First-principles data

monoclinic Ir4GeSi3 (Pm, #6) by DFT-PBE -> mean distance from the Ir site to its 10 nearest neighbours 2.689 Å